{"formula": "bare W(110) surface", "case": "W(CO)6 adsorbed on a full inhibitor layer of butanethiol (bound by BuSH → C4H9S* + ½ H2; 6.1 per nm²), 1.48 nm² slab cell, gas phase at 10 Pa", "xc": "transition-state theory on optB88-vdW//r²SCAN+rVV10", "remark": "not checked against measurements; with estimated vibrations", "log10 of the equilibrium fractional coverage by the intact molecule, ignoring reactions (250 °C)": -9.3}
{"formula": "1 ML H(fcc)/Ru(0001)", "case": "tetrakis(ethylmethylamido)hafnium adsorbed, supercell area of 1.01 nm²", "xc": "transition-state theory on optB88-vdW//r²SCAN+rVV10", "remark": "not checked against measurements; another reaction may be faster; crowded by its periodic images", "Arrhenius activation energy of molecular desorption (250 °C) [eV]": 1.33, "log10 of the rate constant of molecular desorption in s⁻¹ (150 °C)": 3.4, "log10 of the rate constant of molecular desorption in s⁻¹ (250 °C)": 6.5, "log10 of the rate constant of molecular desorption in s⁻¹ (350 °C)": 8.5, "log10 of the rate constant of molecular desorption in s⁻¹ (450 °C)": 10.0}
{"formula": "bare Cu(111) surface", "case": "reaction Hf(MeCp)2Me2 → C14H19Hf* + H* (by C-H scission; Hf(MeCp)2Me2 = dimethylbis(methylcyclopentadienyl)hafnium) at a full inhibitor layer of butanethiol (bound by BuSH → C4H9S* + ½ H2; 6.1 per nm²), less one molecule per cell,, supercell area of 1.48 nm²", "xc": "rev-vdW-DF2//r²SCAN+rVV10", "remark": "not checked against measurements; a product has no bond to the surface, and might desorb", "reaction energy (from the separated reactants to the adsorbed products) [eV]": 1.15}
{"formula": "aminated m-HfO2(001) slab carrying bridge-bonded NH2 (3.8 nm⁻²) and bridge-bonded OH (3.8 nm⁻²)", "case": "reaction N-H* + Ru(EtCp)2 → N-Ru(EtCp)* + EtCpH (Ru(EtCp)2 = bis(ethylcyclopentadienyl)ruthenium), 1.06 nm² slab cell, gas phase at 10 Pa", "xc": "transition-state theory on ωB97M-V//r²SCAN+rVV10", "remark": "r2SCAN+rVV10 missed its lab check on sticking probabilities; crowded by its periodic images; the slab has a lower form; with estimated vibrations", "log10 of the net rate per site in s⁻¹, ignoring competing reactions (150 °C)": -20.7, "log10 of the net rate per site in s⁻¹, ignoring competing reactions (250 °C)": -17.0, "log10 of the net rate per site in s⁻¹, ignoring competing reactions (350 °C)": -14.4, "log10 of the net rate per site in s⁻¹, ignoring competing reactions (450 °C)": -12.5}
{"formula": "clean TiN (100) facet", "case": "reaction [C6H6N]* + GaMe3 → Me* + [C6H6N]GaMe2 (GaMe3 = trimethylgallium) at a full inhibitor layer of aniline (bound by aniline → C6H6N* + ½ H2; 4.5 per nm²), supercell area of 1.78 nm²", "xc": "r²SCAN+rVV10", "remark": "not checked against measurements; a higher saddle may lie on the way; from a constrained structure, not a true saddle", "transition-state energy (relative to the separated reactants) [eV]": 1.94, "activation barrier (from the adsorbed state) [eV]": 2.44}
{"formula": "bare amorphous Al2O3", "case": "tetrakis(dimethylamido)hafnium adsorbed on a full inhibitor layer of aniline (bound by aniline → C6H6N* + H*; 2.7 per nm²), less one molecule per cell,, 1.11 nm² cell", "xc": "r²SCAN+rVV10", "remark": "not checked against measurements; one patch of a glass that a learned potential made", "molecular adsorption energy (negative if bound) [eV]": -1.29}
{"formula": "amorphous MoO3 with 4.1 OH per nm² (a model of molybdenum's native oxide)", "case": "H2O adsorbed on a full inhibitor layer of ethanol (bound by EtOH + OH* → C2H5O* + H2O; 3.4 per nm²), 1.46 nm² cell", "xc": "transition-state theory on optB88-vdW//r²SCAN+rVV10", "remark": "r2SCAN+rVV10 missed its lab check on layers' densities and losses; one patch of a glass that a learned potential made", "log10 of the rate constant of molecular desorption in s⁻¹ (150 °C)": 12.6}
{"formula": "amorphous SiO2 surface with 4.1 OH per nm², after Ru(cymene)(chd) adsorption via H transfer from O-H* to chd, giving O-Ru(cymene)(chd·H)*", "case": "reaction Ru(cymene)(chd·H)* + H2 → RuH(cymene)(chd·H)* + H* (with that H on an atom that held the fragment), 1.45 nm² slab cell, gas phase at 10 Pa", "xc": "transition-state theory on r²SCAN+rVV10", "remark": "not checked against measurements; a by-product's leaving isn't counted; a lower path may exist; a product has no bond to the surface, and might desorb; one patch of a glass that a learned potential made; other bonds change too; the precursor's own reaction is doubtful; the product can fall back, so it assumes a further step that takes 1 s; the slab has a lower form", "log10 of the net rate per site in s⁻¹, ignoring competing reactions (150 °C)": -9.7, "log10 of the net rate per site in s⁻¹, ignoring competing reactions (250 °C)": -7.3, "log10 of the net rate per site in s⁻¹, ignoring competing reactions (350 °C)": -6.7, "log10 of the net rate per site in s⁻¹, ignoring competing reactions (450 °C)": -7.2}
{"formula": "disordered RuO2 layer on Ru(0001), with 3.8 OH per nm² (a model of ruthenium's native oxide)", "case": "reaction C4H12NOSi* + H2 → C4H13NOSi + H* at a full inhibitor layer of bis(dimethylamino)dimethylsilane (bound by SiMe2(NMe2)2 + H* → SiC4H12N* + C2H7N; 1.9 per nm²), 1.57 nm² cell, gas at 10 Pa", "xc": "transition-state theory on r²SCAN+rVV10", "remark": "this method missed its lab check on layers' densities and losses; one patch of a glass that a learned potential made; the loss may only thin the layer; the reference surface relaxed to a lower form; the surface rearranged as it relaxed", "log10 of the net rate per site in s⁻¹, ignoring competing reactions (150 °C)": -2.7, "log10 of the net rate per site in s⁻¹, ignoring competing reactions (250 °C)": -0.4, "log10 of the net rate per site in s⁻¹, ignoring competing reactions (350 °C)": 0.9, "log10 of the net rate per site in s⁻¹, ignoring competing reactions (450 °C)": 1.5}
{"formula": "bare Mo(110) surface", "case": "reaction MoCl5 → MoCl4* + Cl* at a full inhibitor layer of pinacolborane (bound by HBpin → BC6H12O2* + ½ H2; 2.6 per nm²), supercell area of 1.54 nm²", "xc": "r²SCAN+rVV10", "remark": "not checked against measurements; other bonds change too", "reaction energy (from the separated reactants to the adsorbed products) [eV]": -4.45}